DFT results

[DD-PBE0 on HSE06 geometries] 4H-SiC (P63mc), B on Si's site next to Cl on C's site, 4H polytype, charge +1, spin 1/2, on the hexagonal site of C and the quasi-cubic site of Si, about C1 symmetry, nucleus: Cl with 3 Si at 2.20 to 2.48 Å and 1 B at 2.36 Å, part of the defect, 2.48 Å from the atom with the most spin: atomic spin population (Voronoi partitioning) = 0.020 electrons
[RPBE//r2SCAN+rVV10] AlN(10-10) terminated by one OH per top Al and one H per top N, after OH→Br substitution of 6.5 per nm², reaction OH(surface) + 1/2 Br2(g) → Br(surface) + 1/2 O2(g) + 1/2 H2(g), surface unit cell of 0.93 nm² (remark: not checked against measurements; the starting surface has a lower form): coverage-averaged reaction energy, 0 → this coverage = 2.17 eV
[ωB97X-D3(BJ)] reactant-side complex (gas-phase ligand exchange, ZrCl4 + Ga(CH3)3 → Zr(CH3)Cl3 + Ga(CH3)2Cl), singlet spin state: molar entropy at 298 K and 1 bar referenced to the isolated reactants = -183.9 J/(mol K), internuclear distance R(Zr–Ga) of the additional bond between the two reactant fragments = 2.79 Å, Mayer bond order of the additional Zr–Ga bond between the two reactants = 0.17, internuclear distance R(Zr–C) of the additional bond between the two reactant fragments = 2.69 Å, Mayer bond order of the additional Zr–C bond between the two reactants = 0.31, Hirshfeld group charge Q of the atoms originating from the first reactant = -0.16 e
[LAK on r2SCAN geometries] amorphous Ga2O3 (a-Ga2O3), O atom (neighbours Ga at 1.86 Å (which has 4 O), Ga at 1.87 Å (4 O), Ga at 1.92 Å (4 O); 2.07 Å from the defect) at an O vacancy (charge +2; the missing O was bonded to 3 Ga; nearest metals Ga at 2.1 Å, Ga at 2.2 Å, Ga at 3.0 Å, Ga at 3.1 Å and Ga at 3.3 Å) (remark: such values missed their lab check; a learned potential made the glass): oxygen-17 quadrupolar coupling C_Q = 6.78 MHz, asymmetry parameter of the nuclear quadrupole interaction = 0.27
[r2SCAN meta-GGA] amorphous In-Zn oxide (In:Zn = 2:1), O atom (bonded to 2 In and 2 Zn; 3.08 Å from the defect) at an O vacancy (charge 0; the missing O was bonded to 3 In; nearest metals In at 1.6 Å, In at 2.0 Å, In at 2.1 Å, Zn at 3.6 Å and Zn at 3.6 Å) (remark: such values missed their lab check; a learned potential made the glass): oxygen-17 quadrupolar coupling C_Q = -3.78 MHz, asymmetry parameter of the nuclear quadrupole interaction = 0.73
[RPBE] P substituting for Ru at the Σ3 (112)[1-10] symmetric tilt grain boundary in CsCl-type RuAl, 1.15 solute atoms per nm² (remark: not checked against measurements): minimum E_seg with respect to an equivalent bulk RuAl site (negative if bound) = -0.90 eV
[HSE06 hybrid DFT] zircon-type hafnium orthosilicate, oxygen vacancy paired with fluorine replacing oxygen (V_O–F_O), charge -2, spin 1/2, about Cs symmetry, nucleus: Si with 4 O at 1.64 to 1.70 Å, 2.74 Å from the atom with the most spin (remark: the isotropic part lacks core polarization): ²⁹Si isotropic hf coupling (Axx + Ayy + Azz)/3 = 7.12 MHz, anisotropic ²⁹Si hyperfine constant b (A∥ = a + 2b) = 0.75 MHz
[DD-RSH-CAM] Ga7AlAs8 (F-43m), Rh on Ga's site, an ordered alloy, on the 4a site with 4 As neighbours at a mean 2.46 Å (remark: a charge may not be stable): 300 K emission peak width (FWHM) for capture of a CBM electron by the 0 charge state = 0.21 eV
[HSE06 hybrid DFT] an O vacancy near the interface of amorphous SiO2 on β-Ga2O3(010), 5.3 Å into the β-Ga2O3 from interface 1, at a site bonded to 3 Ga (remark: one site in one model; a metastable level; this method missed its lab check): defect transition energy (+2/+1) measured upward from the top of the β-Ga2O3 valence band = 3.23 eV, transition level below conduction band of β-Ga2O3 (+2/+1) = 0.96 eV, +2/+1 CTL referenced to the VBM of amorphous SiO2 = 3.67 eV, (+2/+1) charge transition level below the CBM of amorphous SiO2 = 3.80 eV, defect transition energy (+1/0) measured upward from the top of the β-Ga2O3 valence band = 2.55 eV, transition level below conduction band of β-Ga2O3 (+1/0) = 1.64 eV
[RPBE on rescaled r2SCAN geometries] one nitrogen atom introduced into the amorphous Ta50N32O18 structure, average over simulation cells, zero-point energy not included (remark: not checked against measurements; a cell of the glass isn't fully settled; the settled glass's own saddles weren't calculated, which makes the barrier unsure; an unconverged hop may be higher; exchange with the host's own atoms wasn't searched, and may be easier; for H in metallic glasses such barriers are mostly above the measured ones; a learned potential made the glass): permeation activation energy (per atom, referenced to gas-phase N2) = 0.69 eV
[DFT (PBEsol)] pristine Ru(0001), band of the antisymmetric deformation of CH3 bonded to C (2 modes per cell) at the reacting site before the step Et* → CH2=CH2* + H* (earlier: Et is adsorbed alone), 1.0 nm² supercell (remark: such values missed their lab check in r2SCAN+rVV10): intensity-weighted harmonic frequency ΣI_iω_i/ΣI_i = 1389 cm-1
[ωB97X-D3(BJ)] gas-phase ligand exchange between CrO2Cl2 and SiH2Cl2 to form CrH(O)2Cl and SiHCl3: S(TS) − S(separated reactants) at 298 K and 1 bar on the singlet spin surface = -171.4 J/(mol K), zero-point energy of the singlet transition state relative to the separated reactants = 2.8 kJ mol⁻¹
[r2SCAN meta-GGA] 4H-SiC (P63mc) doped with 7.6×10²⁰ cm⁻³ Pb (1.56% of the Si sublattice), periodically repeated neutral dopants, h site coordinated by 4 C, r2SCAN lattice constants of the pristine host, site symmetry 3m, no SOC (remark: not checked against measurements; another form is close in energy, and other methods may prefer it): computed doped-supercell band gap (filled to empty bands, sampled k-points) = 2.562 eV
[r2SCAN meta-GGA] CuAu-I ordered InGaAs2 (P-4m2), Si on In's site, In and Ga in alternate (001) planes (the real alloy is mostly random), charge +1, D2d symmetry, local vibrational mode: the 2nd highest of 2, 2-fold degenerate: ν_harm = 352 cm-1, vibrational wavenumber in the harmonic approximation using a cell with 64 sites and a single k point = 352 cm-1, ω_harm (defect ²⁸Si → ³⁰Si) = 342 cm-1
[HISS] interstitial H in amorphous In-Sn oxide (In:Sn = 1:1) (remark: a learned potential made the glass; leaves out levels buried in the valence band): σ of the occupied KS level of H over sites, charge -1 = 0.30 eV
[PBEsol on r2SCAN geometries] IrSi (Pnma), Ni migration by the vacancy mechanism, on Ir's site, paired with a vacancy of Ir, axes b < a < c, rich limits set by the pure elements or spontaneous vacancies, ignoring other compounds (remark: the same calculation in r2SCAN missed its lab check; an upper bound; diffusion in real samples may be far faster): Ea for diffusion, equilibrium cv, Ir-rich = 4.83 eV, Ea for diffusion, equilibrium cv, Si-rich = 3.38 eV